DFT results

- InGaZnO4 [P2/m], Hf on In's site next to a vacancy of Zn, Ga and Zn ordered in rows, charge 0, spin 1/2, on the In site with 6 O at a mean 2.19 Å, about C1 symmetry, nucleus: Ga with 5 O at 1.87 to 2.18 Å, 1.89 Å from the atom with the most spin: HSE06 (remark: this charge is never the stable one) ⁶⁹Ga quadrupole coupling constant -10.3 MHz, electric field gradient asymmetry parameter 0.55, integrated spin magnetization in the atom's Voronoi volume -0.009 electrons, spin-up minus spin-down s occupation in the atom's PAW sphere -0.006 electrons, local p-channel spin population (PAW-sphere projection) -0.010 electrons, d-orbital spin population in the atom's PAW sphere 0.002 electrons
- monoclinic Ga2O3, Ga_i, charge +2, spin 1/2, about Cs symmetry, nucleus: Ga with 4 O at 1.82 to 2.13 Å and 1 Ga at 2.49 Å, part of the defect and with the most spin: r2SCAN on HSE06 geometries (remark: this charge is never the stable one) ⁶⁹Ga quadrupole coupling constant -18.2 MHz, integrated spin magnetization in the atom's Voronoi volume 0.269 electrons
- hexagonal GaN, Va_Ga-As_N complex, charge -2, spin 1/2, about Cs symmetry, nucleus: Ga with 4 N at 1.87 to 1.97 Å, 3.38 Å from the atom with the most spin, mean of 2 alike: PBEsol on HSE06 geometries ⁶⁹Ga quadrupole coupling constant -23.8 MHz, integrated spin magnetization in the atom's Voronoi volume 0.000 electrons